Simulation summary

Task: estimate the DFT-r2SCAN result for an H atom (of a hydroxyl; nearest O at 0.964 and 2.24 Å; its O has Zn at 1.94 Å (which has 4 O), Ga at 2.02 Å (5 O)) at interstitial H (charge -1; as a hydroxyl; nearest metals Zn at 2.4 Å, Zn at 2.4 Å, Ga at 2.5 Å, In at 2.9 Å and Ga at 2.9 Å) in low-density amorphous InGaZnO₄ (5.53 g/cm³) (remark: such values missed their lab check, which had only other elements; a learned potential made the glass; metals trap two of the electrons, and in HSE06 such forms are almost never as stable as charge +1; includes a lasting rearrangement of the glass).
Answer: C_Q (e²qQ/h) of ²H 0.307 MHz and asymmetry parameter η of the electric field gradient tensor 0.06